Computed values

[DFT (PBEsol)] β-Si3N4(0001) (space group P63/m), d_slab = 5.9 Å (remark: doubtful: it includes the strain energy of another functional's geometry): surface energy σ = 2.8 J/m2; vs lab value: Si3N4 (phase not stated): mean surface energy = 1.8 J/m² (clean powder)
[DFT (PBEsol)] wurtzite MgTe (space group P63mc), (10-10) surface, 11.9 Å film: ionization potential (IP) = 5.9 eV